HZO [P-4m2] (+1.2% shear strain between [001] and [110]) was studied in GGA-PBEsol, where its calculated smallest direct gap equals 4.323 eV.
WTaGeSi3 [P4mm] was studied in SevenNet-l3i5 (machine-learned potential), where its atomic volume equals 14.5 Å³ per atom.
Within GGA-PBEsol, HfVTiN3 [P-3m1] (P-3m1 order with 0% unlike pairs) is found to have a calculated electronic band gap of 0.00 eV.
Within rSCAN, Pb3Si [P-4m2] is found to have a N(E) within ~0.2 eV of E_F of 0.223 states/eV per atom and an average band velocity magnitude at E_F of 6.639 10⁵ m/s.
Within GFN1-xTB (tight binding), Pb3SeTe2 [P-3m1] (at 2 GPa) is found to have an atomic volume of 28.1 Å³ per atom.
Ga3As2Bi [I-4m2] (on the lattice of Ga3P2Bi) was studied in GGA-PBE, where its mean nearest-neighbour (NN) spacing equals 2.489 Å and its mean distance between the arsenic site and the 4 closest atoms equals 2.459 Å.
Within GGA-PBE, Li2HfMoO6 [C2] (-2.4% biaxial strain in the (010) plane, other dimensions held) is found to have a mean nearest-neighbour (NN) spacing of 1.938 Å, a shortest bond length from Hf to its first coordination sphere of 2.020 Å and a distance from Hf to its farthest first-shell neighbor of 2.118 Å.
Within SCAN, TaTi2SnSe8 [P2/m] is found to have a N(E) within ~0.4 eV of E_F of 0.301 states/eV per atom.
Within RPBE, CuAu-ordered Ga2PAs (remark: without LO-TO splitting) is found to have a top zone-centre optical mode of 330 1/cm.
Fe3Hf2Si2P2 [Cmce] was studied in GGA-PBE, where its lattice parameter a equals 5.314 Å, its length of lattice vector b equals 13.48 Å and its c-axis lattice parameter equals 6.599 Å.
Co2HfV2 [I4/mmm] was studied in MACE-MPA-0 (machine-learned potential), where its incompressibility equals 142 GPa.
Within GGA-PBEsol, TiVO4 [P-421m] (-1.5% biaxial strain in the (100) plane) is found to have an atomic volume of 10.0 Å³ per atom.
Hf3Nb2C5 [R-3m] was studied in GGA-PBE, where its N(E) within ~0.2 eV of E_F equals 0.233 states/eV per atom.
Within GGA-PBE, GaAlO3 [R32] (at 7.5 GPa) (remark: without LO-TO splitting) is found to have a top zone-centre optical mode of 714 1/cm.
LaBiIn2O6 [P-3m1] (-2.4% biaxial strain in the (0001) plane, other dimensions held) was studied in PET-OMat-S (machine-learned potential), where its strain-induced change in total energy equals 17.95 meV atom⁻¹ and its direction-averaged in-plane stress σ_ip (positive for tension) equals -8.009 GPa.
Ge3Si [P-6m2] (+1% uniaxial strain along [0001]) was studied in PET-OMAD-S (machine-learned potential), where its atomic volume equals 22.1 Å³ per atom.
Within BLYP, SnSi3O8 [P3m1] (on the lattice of GeSi3O8) is found to have a CBM effective mass of 0.81 m0.
Within PET-MAD-S 1.6 (machine-learned potential), Heusler LiAg2In is found to have a formation energy per atom of -0.21 eV per atom.
Within r²SCAN, fluorite calcium fluoride (+0.75% uniaxial strain along [110]) is found to have a softest optical mode frequency at q = 0 (negative if unstable) of 264.1 1/cm.
Within GFN1-xTB (tight binding), epsilon-dititanium nitride [P42/mnm] (+3% uniaxial strain along [100], other dimensions held) is found to have a softest optical mode frequency at q = 0 (negative if unstable) of 137.4 1/cm.
PdSe2 [Pa-3] (+0.75% biaxial strain in the (110) plane) was studied in DFT-LDA, where its N(E) within ~0.4 eV of E_F equals 0.581 states/eV per atom, its strain-induced change in total energy equals 0.675 meV atom⁻¹ and its direction-averaged in-plane stress σ_ip (positive for tension) equals 0.880 GPa.
Cu [Fm-3m] was studied in GGA-PBE, where its incompressibility equals 141 GPa. In experiments on it, the bulk modulus is 140 GPa (293 K, soft).
Bi3As5 [R3m] (at 1 GPa) was studied in TPSS (remark: doubtful), where its N(E) within ~0.2 eV of E_F equals 0.069 states/eV per atom.
NaPdPSe4 [I4/mcm] (-1.5% biaxial strain in the (100) plane) was studied in GGA-PBEsol, where its harmonic average of the effective mass of holes over crystal directions equals 1.048 m0, its strain-induced change in total energy equals 2.588 meV atom⁻¹ and its direction-averaged in-plane stress σ_ip (positive for tension) equals -0.995 GPa.